Relaxed structures from a DFT study of a Si vacancy near the interface of HfO2/SiO2 on Si(001)

They can include metastable forms and reference structures, such as a clean host or a free molecule. Learned potentials proposed many of the starting structures, and made any amorphous part.

A periodic cell (H4Hf33O130Si121, charge -3, net moment 1 μB), relaxed in r2SCAN:
288
Lattice="10.8885 0 0 0 10.8885 0 1.0762 -0.3654 37.9438" pbc="T T T"
O 2.821 2.768 0.131
O 8.279 8.153 0.178
Si 4.006 3.886 0.295
Si 9.432 9.3 0.264
Si 1.565 1.767 0.432
Si 1.972 7.081 0.383
Si 4.063 9.426 0.44
Si 7.169 7.008 0.501
Si 7.474 1.832 0.582
Si 9.145 3.616 0.62
Si 2.789 0.089 1.639
Si 0.205 8.18 1.554
Si 8.449 0.054 1.722
Si 5.636 2.816 1.672
Si 2.998 5.496 1.728
Si 8.272 5.427 1.811
Si 5.599 8.229 1.753
Si 0.069 2.8 1.863
Si 4.226 1.421 3.006
Si 9.74 6.84 3.022
Si 1.482 9.571 3.021
Si 1.524 4.196 3.086
Si 4.305 6.84 3.144
Si 6.992 9.616 3.062
Si 9.741 1.336 3.208
Si 6.886 4.151 3.179
Si 5.587 0.069 4.41
Si 2.874 2.776 4.412
Si 2.873 8.228 4.402
Si 8.358 8.218 4.399
Si 0.203 -0.01 4.521
Si 8.303 2.748 4.462
Si 0.173 5.527 4.457
Si 5.608 5.518 4.566
Si 1.533 1.416 5.835
Si 6.938 1.406 5.815
Si 4.218 4.113 5.824
Si 9.685 4.138 5.799
Si 1.525 6.886 5.799
Si 7.009 6.907 5.85
Si 4.233 9.585 5.789
Si 9.675 9.555 5.84
Si 2.87 5.506 7.143
Si 2.897 0.057 7.186
Si 8.301 0.05 7.184
Si 5.595 2.766 7.18
Si 11 2.757 7.195
Si 8.348 5.502 7.186
Si 11.046 8.202 7.184
Si 5.623 8.283 7.202
Si 1.513 4.148 8.492
Si 6.986 4.121 8.526
Si 4.249 6.852 8.499
Si 1.501 9.576 8.533
Si 4.283 1.377 8.556
Si 9.564 1.448 8.605
Si 9.692 6.869 8.569
Si 6.931 9.688 8.629
Si 2.929 2.815 9.817
Si 10.969 0.033 9.866
Si 5.598 5.466 9.852
Si 11.065 5.475 9.884
Si 2.911 8.212 9.865
Si 8.301 8.251 9.91
Si 5.702 0.261 10.088
Si 8.096 2.712 10.061
Si 1.554 1.391 11.072
Si 9.65 4.089 11.148
Si 4.492 3.907 11.226
Si 1.588 6.808 11.211
Si 6.967 6.817 11.227
Si 4.351 9.562 11.159
Si 9.561 9.664 11.326
Si 6.324 2.021 12.092
Si 2.969 0.075 12.394
Si 11.034 2.664 12.41
Si 3.056 5.404 12.534
Si 11.058 8.201 12.545
Si 8.345 5.444 12.556
Si 5.663 8.193 12.627
Si 8.118 0.164 12.8
Si 4.51 1.27 13.737
Si 1.574 4.001 13.669
Si 1.683 9.546 13.702
Si 7.056 3.888 13.802
Si 9.757 6.793 13.901
Si 9.823 1.317 13.954
Si 4.29 6.823 14.011
Si 6.997 9.453 14.203
Si 2.787 2.464 14.929
Si 11.004 5.178 15.04
Si 0.65 0.166 15.109
Si 8.79 3.012 15.149
Si 5.928 5.571 15.171
Si 3.283 8.678 15.177
Si 5.039 10.346 15.205
Si 8.235 7.753 15.43
O 1.782 1.289 15.493
O 9.908 4.11 15.706
O 7.135 6.568 15.671
H 0.896 5.835 16.116
O 3.122 3.278 16.319
O 8.163 2.266 16.479
H 5.231 -0.085 16.617
O 5.242 5.197 16.622
O 11.255 10.286 16.55
O 2.472 8.576 16.651
O 8.858 8.012 16.956
Si 1.298 9.333 17.486
Si 2.63 3.339 17.851
Si 7.915 2.67 18.009
O 1.111 3.945 18.02
O 10.071 5.886 18.004
O 6.501 3.449 18.095
Si 5.351 4.581 18.09
Si 9.787 7.473 18.173
O 11.203 8.251 18.188
O 2.693 1.853 18.475
O 9.281 3.424 18.509
O 3.842 4.172 18.571
Si 10.553 4.455 18.61
O 1.997 10.202 18.671
O 7.605 1.375 18.904
O 5.921 5.583 19.247
Si 2.094 0.729 19.444
O 9.04 7.721 19.632
O 0.595 1.248 19.839
O 6.718 10.017 19.965
Si 7.601 0.48 20.231
O 10.781 4.69 20.194
O 9.188 0.172 20.481
Si 6.395 5.167 20.746
O 2.976 0.579 20.79
Si 10.449 0.994 21.03
O 7.843 4.506 21.013
Si 9.215 7.96 21.226
Hf 6.017 8.761 21.291
O 5.298 4.135 21.395
O 6.401 6.622 21.485
O 7.119 1.179 21.6
O 10.364 8.924 21.65
O 3.259 5.73 21.652
Hf 9.728 4.43 21.772
O 4.16 8.198 21.813
O 10.064 2.377 21.867
O 7.869 8.525 22.049
O 2.85 3.13 22.106
O 9.336 6.535 22.056
O 1.576 7.687 22.143
Si 3.905 4.336 22.158
O 11.157 0.27 22.3
Si 3.04 7.166 22.348
O 5.422 10.24 22.542
Hf 3.155 1.02 22.695
O 11.283 4.782 23.106
Hf 0.738 9.226 23.13
Hf 7.59 6.599 23.316
O 2.645 9.954 23.269
Hf 6.603 0.824 23.495
O 4.889 1.899 23.488
O 1.642 1.801 23.725
O 3.867 4.543 23.825
O 6.467 4.974 23.811
Hf 10.471 1.531 23.929
O 8.862 4.838 23.928
O 8.441 1.963 23.986
O 3.377 7.176 24.012
O 5.894 7.589 24.013
Hf 1.849 3.823 24.136
Hf 4.473 9.189 24.132
Hf 10.433 6.022 24.693
O 8.75 7.433 24.746
O 11.473 7.831 24.657
O 10.691 10.605 24.716
O 6.299 10.116 24.836
Hf 7.507 3.581 25
Hf 5.043 5.908 24.975
O 3.813 0.28 25.104
O 11.015 3.044 25.231
O 1.394 5.474 25.4
O 6.547 1.686 25.463
Hf 4.514 2.229 25.642
O 2.699 3.042 25.875
O 5.586 4.007 25.946
Hf 2.148 7.3 26.016
O 3.701 8.704 25.988
O 6.719 6.272 26.291
O 3.754 5.997 26.498
O 8.632 9.771 26.506
O 9.845 5.981 26.577
Hf 6.704 10.62 26.75
Hf 8.344 7.626 26.758
Hf 10.537 10.406 26.777
O 1.54 0.768 26.898
O 8.002 3.751 26.889
O 1.321 9.119 26.884
Hf 3.139 10.435 26.932
O 9.974 1.445 27.031
Hf 0.974 2.682 27.142
O 4.644 1.163 27.372
O 6.698 8.713 27.585
Hf 6.538 4.965 27.878
O 10.023 7.94 27.987
O 7.252 1.154 28.146
O 1.928 6.875 28.064
O 10.402 3.897 28.194
Hf 8.876 2.476 28.345
O 2.259 3.778 28.322
O 4.915 3.81 28.532
Hf 3.416 5.465 28.499
O 8.075 6.157 28.536
Hf 10.005 5.849 28.706
O 5.228 6.464 28.821
O 2.784 9.71 28.917
O 10.628 10.331 28.87
Hf 0.856 8.519 28.976
Hf 5.587 1.941 29.148
Hf 5.769 8.395 29.333
O 0.923 1.872 29.376
O 7.307 3.474 29.382
O 5.416 10.541 29.614
O 3.743 1.549 29.93
O 11.066 6.948 30.114
Hf 2.349 2.985 30.207
O 9.26 1.87 30.254
O 2.876 5.14 30.382
O 7.351 8.225 30.374
Hf 3.631 10.405 30.534
Hf 10.89 0.492 30.578
O 9.543 4.656 30.745
O 4.446 8.533 30.917
O 0.893 9.374 30.897
O 5.849 2.546 31.238
Hf 7.92 3.259 31.366
O 1.94 0.869 31.613
O 1.055 3.7 31.677
Si 7.692 8.427 31.934
Si 10.572 4.512 31.969
O 3.499 3.412 32.078
O 7.079 4.951 32.073
Hf 11.145 7.881 32.131
O 2.391 7.238 32.249
O 9.154 7.865 32.195
O 9.875 0.119 32.288
O 7.454 9.976 32.318
Si 4.831 2.629 32.508
Hf 2.505 5.209 32.457
O 7.805 1.734 32.623
O 11.227 5.831 32.625
O 3.209 9.863 32.721
O 6.499 7.611 32.774
Si 8.4 0.274 32.923
O 4.254 1.146 32.886
O 4.722 5.963 32.936
Hf 4.056 7.976 32.942
Si 2.74 0.499 33.001
O 9.759 3.612 33.084
Si 6.372 5.954 33.089
O 5.428 3.342 33.853
O 11.17 8.74 33.926
O 1.914 0.806 34.32
O 2.432 5.233 34.423
O 8.243 0.098 34.549
O 7.173 5.845 34.51
Si 9.968 3.464 34.741
O 3.411 7.647 34.811
O 11.492 2.907 35.083
O 9.238 7.485 35.239
O 8.767 2.539 35.262
O 3.468 2.565 35.33
O 9.621 4.938 35.296
Si 5.094 2.827 35.381
Si 2.434 6.489 35.441
Si 10.734 8.163 35.361
O 6.177 1.595 35.521
Si 1.94 1.979 35.453
Si 8.464 6.082 35.483
Si 7.79 1.271 35.567
O 11.81 7.011 35.721
O 5.416 3.829 36.626
O 10.779 9.245 36.602
O 1.841 1.288 36.913
O 2.85 5.927 36.91
O 7.835 6.025 36.977
O 8.128 0.817 37.067
H 10.696 3.663 37.227
H 5.782 9.638 37.17
O 4.057 7.929 37.89

A periodic cell (H4Hf33O130Si121, charge -3, net moment 1 μB), relaxed in r2SCAN:
288
Lattice="10.8885 0 0 0 10.8885 0 1.0762 -0.3654 37.9438" pbc="T T T"
O 2.859 2.745 0.12
O 8.322 8.122 0.173
Si 4.039 3.87 0.283
Si 9.466 9.279 0.257
Si 1.602 1.747 0.422
Si 2.011 7.062 0.372
Si 4.11 9.4 0.42
Si 7.205 6.985 0.496
Si 7.515 1.808 0.566
Si 9.187 3.589 0.604
Si 0.247 8.16 1.537
Si 2.834 0.065 1.616
Si 5.679 2.795 1.642
Si 8.489 0.03 1.71
Si 3.033 5.476 1.717
Si 5.639 8.208 1.745
Si 8.312 5.397 1.795
Si 0.109 2.778 1.854
Si 4.281 1.397 2.975
Si 9.79 6.808 2.998
Si 1.533 9.542 2.999
Si 7.04 9.586 3.05
Si 1.567 4.171 3.074
Si 4.347 6.814 3.13
Si 9.788 1.305 3.193
Si 6.927 4.112 3.154
Si 5.637 0.045 4.386
Si 8.348 2.714 4.44
Si 2.936 2.753 4.381
Si 0.218 5.503 4.444
Si 2.916 8.2 4.389
Si 8.408 8.179 4.375
Si 0.26 -0.041 4.497
Si 5.647 5.474 4.536
Si 1.611 1.385 5.79
Si 6.991 1.371 5.798
Si 4.252 4.096 5.816
Si 9.73 4.102 5.773
Si 7.058 6.847 5.806
Si 1.571 6.858 5.792
Si 9.74 9.509 5.806
Si 4.288 9.562 5.76
Si 8.375 0.003 7.14
Si 0.211 2.74 7.128
Si 5.662 8.21 7.132
Si 2.955 0.031 7.165
Si 5.64 2.739 7.15
Si 2.907 5.489 7.155
Si 8.391 5.459 7.167
Si 0.209 8.17 7.18
Si 4.311 1.388 8.534
Si 9.731 1.38 8.5
Si 1.551 4.117 8.5
Si 7 4.099 8.508
Si 4.302 6.839 8.499
Si 1.573 9.544 8.518
Si 7.023 9.552 8.521
Si 9.741 6.816 8.551
Si 2.984 2.831 9.845
Si 11.083 0.005 9.869
Si 5.724 0.066 9.887
Si 8.312 2.687 9.869
Si 5.607 5.434 9.864
Si 11.086 5.444 9.906
Si 2.96 8.207 9.884
Si 8.358 8.173 9.904
Si 1.632 1.397 11.105
Si 9.652 4.073 11.205
Si 1.6 6.814 11.231
Si 6.977 6.776 11.233
Si 4.372 9.584 11.218
Si 6.882 1.508 11.345
Si 4.468 3.97 11.299
Si 9.684 9.569 11.283
Si 11.07 2.658 12.423
Si 3.123 0.217 12.491
Si 3.031 5.444 12.548
Si 8.233 5.348 12.626
Si 5.681 8.176 12.625
Si 11.114 8.191 12.593
Si 8.258 0.031 12.684
Si 1.563 4.025 13.698
Si 1.728 9.652 13.704
Si 9.778 1.335 13.917
Si 9.701 6.775 13.891
Si 4.548 1.491 13.988
Si 6.843 3.912 14.025
Si 4.257 6.881 14.024
Si 6.981 9.492 14.155
Si 2.699 2.492 15.039
Si 10.935 5.164 15.037
Si 0.588 0.204 15.123
Si 8.694 2.982 15.173
Si 3.29 8.758 15.193
Si 5.865 5.701 15.276
Si 5.069 10.422 15.258
Si 8.225 7.823 15.425
O 1.598 1.4 15.605
O 9.842 4.078 15.678
O 7.056 6.731 15.745
H 0.812 5.812 16.131
O 3.043 3.364 16.389
O 8.2 2.182 16.532
O 11.199 10.254 16.526
O 5.118 5.401 16.715
O 2.471 8.621 16.662
H 5.395 10.692 16.695
O 8.883 8.086 16.938
Si 1.274 9.355 17.485
Si 2.585 3.396 17.925
O 6.47 3.537 17.931
Si 7.863 2.714 18.008
O 10.02 5.922 18.002
O 1.062 3.987 18.09
Si 5.304 4.646 18.108
Si 9.77 7.515 18.17
O 11.203 8.264 18.209
O 2.671 1.905 18.533
O 9.217 3.478 18.529
O 3.818 4.209 18.637
Si 10.494 4.503 18.638
O 1.955 10.255 18.658
O 7.47 1.499 18.982
O 5.926 5.58 19.29
Si 2.062 0.759 19.467
O 9.008 7.758 19.626
O 0.567 1.28 19.866
O 6.673 10.065 19.979
O 10.716 4.753 20.218
Si 7.55 0.531 20.252
O 9.146 0.227 20.439
O 2.937 0.58 20.816
Si 6.369 5.181 20.793
Si 10.403 1.023 21.038
O 7.809 4.515 21.07
Si 9.184 7.983 21.222
Hf 5.989 8.793 21.3
O 5.271 4.145 21.428
O 6.37 6.646 21.513
O 10.341 8.943 21.637
O 7.107 1.19 21.651
O 3.235 5.746 21.665
Hf 9.696 4.452 21.805
O 4.136 8.218 21.839
O 10.03 2.402 21.884
O 7.841 8.556 22.049
O 2.823 3.143 22.128
O 9.301 6.564 22.064
Si 3.875 4.351 22.178
O 1.549 7.702 22.152
O 11.082 0.281 22.314
Si 3.013 7.181 22.361
O 5.385 10.265 22.56
Hf 3.139 1.028 22.717
O 11.264 4.804 23.124
Hf 0.703 9.239 23.133
Hf 7.567 6.625 23.331
O 2.606 9.968 23.283
Hf 6.579 0.834 23.532
O 4.87 1.921 23.513
O 1.61 1.804 23.728
O 3.838 4.562 23.843
O 6.447 4.994 23.822
Hf 10.441 1.538 23.943
O 8.841 4.862 23.945
O 8.417 1.982 24.011
O 3.35 7.189 24.025
O 5.87 7.607 24.035
Hf 1.822 3.829 24.148
Hf 4.444 9.198 24.14
Hf 10.415 6.038 24.708
O 11.453 7.843 24.665
O 10.664 10.61 24.729
O 8.732 7.455 24.76
O 6.273 10.122 24.856
Hf 7.486 3.599 25.012
Hf 5.023 5.921 24.986
O 3.788 0.292 25.106
O 10.995 3.055 25.242
O 1.373 5.483 25.418
O 6.528 1.697 25.489
Hf 4.496 2.241 25.655
O 2.678 3.047 25.884
O 5.566 4.02 25.955
Hf 2.128 7.311 26.023
O 3.681 8.714 25.999
O 6.705 6.276 26.301
O 3.736 6.008 26.509
O 8.607 9.781 26.527
O 9.823 5.991 26.59
Hf 8.324 7.637 26.771
Hf 10.513 10.41 26.787
Hf 6.669 10.626 26.771
O 1.521 0.773 26.905
O 7.986 3.759 26.899
O 1.3 9.124 26.893
Hf 3.119 10.443 26.939
O 9.958 1.451 27.038
Hf 0.956 2.688 27.149
O 4.635 1.157 27.38
O 6.671 8.713 27.591
Hf 6.524 4.97 27.888
O 10.004 7.948 28
O 1.912 6.882 28.073
O 7.241 1.157 28.163
O 10.387 3.902 28.202
O 2.246 3.782 28.328
Hf 8.861 2.481 28.351
O 4.9 3.808 28.537
Hf 3.398 5.47 28.502
O 8.057 6.163 28.55
Hf 9.987 5.854 28.714
O 5.213 6.46 28.832
O 2.768 9.714 28.921
O 10.614 10.337 28.88
Hf 0.841 8.524 28.981
Hf 5.578 1.947 29.155
Hf 5.764 8.386 29.345
O 0.915 1.876 29.382
O 7.296 3.481 29.391
O 5.407 10.531 29.612
O 3.737 1.544 29.936
O 11.054 6.949 30.121
Hf 2.346 2.984 30.209
O 9.253 1.875 30.26
O 2.87 5.139 30.387
O 7.349 8.216 30.381
Hf 3.625 10.4 30.535
Hf 10.885 0.495 30.582
O 9.537 4.656 30.753
O 4.436 8.526 30.92
O 0.887 9.373 30.902
O 5.846 2.54 31.239
Hf 7.916 3.257 31.37
O 1.937 0.865 31.617
O 1.052 3.696 31.68
Si 7.689 8.425 31.939
Si 10.57 4.508 31.972
O 3.497 3.408 32.081
O 7.077 4.951 32.076
Hf 11.142 7.876 32.132
O 9.152 7.867 32.207
O 9.87 0.118 32.29
O 2.388 7.232 32.254
O 7.447 9.976 32.313
Si 4.829 2.623 32.509
Hf 2.501 5.204 32.458
O 7.799 1.733 32.63
O 11.224 5.825 32.63
O 3.207 9.857 32.723
O 6.496 7.611 32.782
Si 8.395 0.271 32.921
O 4.253 1.139 32.886
O 4.723 5.959 32.942
Hf 4.053 7.971 32.945
Si 2.739 0.493 33.001
O 9.761 3.602 33.086
Si 6.373 5.953 33.094
O 5.436 3.331 33.851
O 11.182 8.73 33.928
O 1.919 0.796 34.324
O 2.434 5.221 34.424
O 8.243 0.085 34.545
O 7.18 5.841 34.511
Si 9.976 3.453 34.741
O 3.411 7.639 34.815
O 11.502 2.897 35.082
O 9.249 7.476 35.24
O 8.779 2.525 35.267
O 3.478 2.558 35.328
O 9.63 4.926 35.296
Si 5.105 2.818 35.378
Si 2.441 6.476 35.441
Si 10.746 8.151 35.36
O 6.188 1.587 35.528
Si 1.95 1.971 35.453
Si 8.474 6.072 35.48
Si 7.801 1.257 35.566
O 11.817 6.996 35.727
O 5.434 3.827 36.615
O 10.798 9.237 36.597
O 1.862 1.277 36.912
O 2.868 5.908 36.903
O 7.85 6.011 36.977
O 8.152 0.789 37.059
H 5.833 9.605 37.149
H 10.748 3.643 37.217
O 4.106 7.899 37.874

A periodic cell (H4Hf33O130Si121, charge -2), relaxed in r2SCAN:
288
Lattice="10.8885 0 0 0 10.8885 0 1.0762 -0.3654 37.9438" pbc="T T T"
O 2.886 2.687 0.091
O 8.35 8.074 0.154
Si 4.06 3.817 0.291
Si 9.486 9.237 0.272
Si 1.621 1.702 0.419
Si 2.029 7.019 0.386
Si 4.127 9.351 0.428
Si 7.228 6.945 0.503
Si 7.531 1.769 0.578
Si 9.203 3.546 0.609
Si 2.85 0.016 1.621
Si 0.268 8.115 1.555
Si 8.503 -0.013 1.718
Si 5.696 2.743 1.668
Si 3.056 5.425 1.72
Si 8.334 5.356 1.802
Si 5.66 8.163 1.752
Si 0.132 2.736 1.853
Si 4.295 1.336 2.997
Si 9.813 6.758 3.016
Si 1.56 9.494 3.017
Si 1.594 4.121 3.082
Si 4.374 6.761 3.137
Si 7.06 9.541 3.062
Si 9.811 1.263 3.196
Si 6.958 4.071 3.172
Si 5.65 -0.023 4.414
Si 2.958 2.703 4.398
Si 2.944 8.141 4.405
Si 8.428 8.134 4.386
Si 8.387 2.677 4.46
Si 0.253 5.453 4.46
Si 0.282 10.808 4.503
Si 5.675 5.43 4.554
Si 1.633 1.333 5.809
Si 6.996 1.342 5.793
Si 4.279 4.049 5.83
Si 9.786 4.055 5.806
Si 1.61 6.798 5.82
Si 7.089 6.804 5.829
Si 4.315 9.47 5.805
Si 9.762 9.468 5.808
Si 8.378 -0.029 7.114
Si 2.979 -0.03 7.17
Si 0.284 2.708 7.184
Si 5.66 2.701 7.172
Si 2.948 5.424 7.198
Si 8.434 5.421 7.178
Si 0.236 8.126 7.179
Si 5.675 8.099 7.211
Si 9.741 1.332 8.471
Si 4.293 1.357 8.537
Si 7.017 4.095 8.515
Si 1.605 9.478 8.524
Si 7.047 9.52 8.508
Si 1.68 4.035 8.602
Si 4.36 6.662 8.63
Si 9.79 6.775 8.567
Si 5.705 0.022 9.847
Si 11.071 -0.042 9.822
Si 8.359 2.695 9.825
Si 0.28 5.411 9.914
Si 2.992 8.119 9.89
Si 8.382 8.163 9.881
Si 3.168 2.801 10.024
Si 5.634 5.195 10.086
Si 1.572 1.403 11.004
Si 6.827 1.568 11.23
Si 9.678 4.094 11.185
Si 6.966 6.808 11.177
Si 4.351 9.553 11.2
Si 1.695 6.726 11.286
Si 9.677 9.577 11.25
Si 5.171 3.336 12.074
Si 2.937 0.129 12.37
Si 11.068 2.665 12.402
Si 8.33 5.513 12.545
Si 8.223 0.085 12.643
Si 5.668 8.184 12.622
Si 11.13 8.186 12.559
Si 3.156 5.362 12.678
Si 4.249 1.558 13.709
Si 1.477 4.087 13.714
Si 1.636 9.663 13.727
Si 6.812 4.18 13.797
Si 9.722 1.387 13.896
Si 9.701 6.89 13.897
Si 4.211 6.981 14.085
Si 6.948 9.568 14.115
Si 2.565 2.533 15.015
Si 8.544 3.054 15.043
Si 10.824 5.21 15.019
Si 0.5 0.234 15.139
Si 5.046 10.621 15.091
Si 3.281 8.905 15.197
Si 5.861 5.822 15.252
Si 8.203 7.921 15.427
O 1.533 1.405 15.636
O 9.641 4.175 15.595
O 7.064 6.807 15.78
H 0.707 5.775 16.151
O 7.973 2.333 16.418
O 3.053 3.321 16.379
H 5.337 0.188 16.488
O 11.139 10.285 16.553
O 5.194 5.348 16.685
O 2.498 8.763 16.69
O 8.886 8.156 16.941
Si 1.25 9.416 17.498
Si 2.562 3.423 17.899
Si 7.809 2.736 17.959
O 1.026 3.998 18.034
O 9.984 5.952 18.007
O 6.399 3.511 18.129
Si 5.276 4.673 18.118
Si 9.769 7.553 18.153
O 11.216 8.276 18.207
O 9.188 3.485 18.442
O 2.66 1.964 18.586
O 3.762 4.292 18.607
Si 10.459 4.51 18.583
O 1.892 10.311 18.702
O 7.553 1.436 18.88
O 5.877 5.649 19.291
Si 2.028 0.816 19.494
O 9.005 7.792 19.621
O 11.42 1.347 19.89
O 6.668 10.084 19.969
Si 7.535 0.564 20.214
O 10.686 4.72 20.178
O 9.113 0.254 20.514
Si 6.356 5.21 20.772
O 2.892 0.623 20.857
Si 10.383 1.061 21.06
O 7.805 4.565 21.069
Si 9.184 8.013 21.209
Hf 5.992 8.801 21.267
O 5.265 4.171 21.425
O 6.354 6.668 21.517
O 7.029 1.261 21.585
O 10.334 8.977 21.634
O 3.236 5.782 21.661
Hf 9.702 4.488 21.785
O 10.015 2.437 21.921
O 4.143 8.253 21.907
O 7.832 8.574 22.041
O 9.313 6.597 22.066
O 2.819 3.174 22.163
Si 3.871 4.386 22.177
O 1.54 7.723 22.151
O 11.076 0.314 22.33
Si 3.001 7.205 22.37
O 5.411 10.275 22.547
Hf 3.111 1.058 22.752
O 11.274 4.835 23.133
Hf 0.688 9.263 23.126
Hf 7.566 6.637 23.309
O 2.588 9.98 23.282
Hf 6.563 0.875 23.477
O 4.875 1.96 23.552
O 1.581 1.841 23.744
O 3.831 4.614 23.84
O 6.454 5.011 23.818
Hf 10.425 1.566 23.947
O 8.843 4.88 23.948
O 8.393 1.989 23.991
O 3.331 7.218 24.046
O 5.872 7.617 24.053
Hf 4.443 9.206 24.101
Hf 1.832 3.853 24.159
Hf 10.415 6.052 24.712
O 11.45 7.851 24.66
O 10.628 10.624 24.726
O 8.713 7.463 24.773
O 6.218 10.17 24.861
Hf 7.493 3.617 25.003
Hf 5.029 5.932 24.98
O 3.71 0.348 25.065
O 10.984 3.094 25.255
O 6.56 1.689 25.514
O 1.365 5.501 25.454
Hf 4.526 2.205 25.694
O 2.706 3.032 25.891
O 5.577 4.021 25.934
Hf 2.149 7.333 25.999
O 3.71 8.786 26.015
O 6.691 6.284 26.325
O 3.747 6.033 26.502
O 8.601 9.78 26.507
O 9.779 6.011 26.595
Hf 6.819 -0.225 26.722
O 1.454 0.787 26.844
Hf 8.292 7.594 26.766
Hf 10.52 10.432 26.779
O 7.987 3.766 26.898
O 1.278 9.134 26.864
Hf 3.022 10.485 26.897
O 9.92 1.462 27.025
Hf 0.937 2.728 27.145
O 4.686 0.914 27.344
O 6.482 8.846 27.542
Hf 6.504 4.924 27.887
O 9.967 7.957 28.01
O 1.941 6.919 28.063
O 7.259 1.148 28.166
O 10.383 3.925 28.189
O 2.233 3.808 28.31
Hf 8.872 2.505 28.369
O 4.898 3.692 28.467
Hf 3.376 5.486 28.489
O 8.019 6.18 28.543
Hf 9.951 5.866 28.74
O 5.219 6.41 28.837
O 2.773 9.731 28.866
O 10.617 10.345 28.864
Hf 0.828 8.521 28.972
Hf 5.593 1.889 29.195
O 0.921 1.88 29.34
O 7.298 3.477 29.397
Hf 5.76 8.35 29.376
O 5.41 10.509 29.66
O 3.72 1.519 29.882
O 11.066 6.941 30.099
Hf 2.355 2.984 30.191
O 9.275 1.884 30.259
O 2.899 5.123 30.373
O 7.374 8.214 30.356
Hf 3.605 10.377 30.521
Hf 10.898 0.498 30.577
O 9.539 4.667 30.732
O 4.407 8.487 30.88
O 0.911 9.366 30.878
O 5.848 2.507 31.229
Hf 7.927 3.249 31.392
O 1.939 0.858 31.593
O 1.055 3.69 31.648
Si 7.71 8.405 31.926
Si 10.575 4.504 31.955
O 3.505 3.386 32.057
O 7.071 4.931 32.068
Hf 11.165 7.873 32.145
O 2.396 7.215 32.248
O 9.172 7.843 32.175
O 9.88 0.098 32.264
O 7.466 9.953 32.299
Si 4.83 2.599 32.508
Hf 2.514 5.186 32.462
O 7.806 1.703 32.608
O 11.236 5.817 32.611
O 6.505 7.591 32.746
O 3.198 9.836 32.689
Si 8.409 0.247 32.917
O 4.253 1.109 32.85
O 4.727 5.948 32.933
Si 2.737 0.475 32.987
Hf 4.052 7.954 32.96
O 9.757 3.591 33.054
Si 6.378 5.938 33.093
O 5.441 3.303 33.841
O 11.182 8.72 33.926
O 1.917 0.773 34.304
O 2.448 5.2 34.413
O 8.265 0.063 34.534
O 7.186 5.835 34.501
Si 9.982 3.431 34.727
O 3.413 7.613 34.804
O 11.51 2.874 35.048
O 8.78 2.502 35.23
O 9.253 7.458 35.221
O 3.486 2.527 35.297
O 9.636 4.91 35.262
Si 1.957 1.945 35.447
Si 5.115 2.781 35.38
Si 2.444 6.447 35.45
Si 10.749 8.132 35.368
O 6.198 1.547 35.495
Si 8.483 6.054 35.481
Si 7.813 1.231 35.564
O 11.818 6.964 35.693
O 5.453 3.783 36.612
O 10.82 9.205 36.604
O 1.874 1.249 36.898
O 2.869 5.879 36.901
O 7.869 5.978 36.972
O 8.169 0.774 37.052
H 10.739 3.589 37.206
H 5.849 9.555 37.153
O 4.127 7.848 37.869
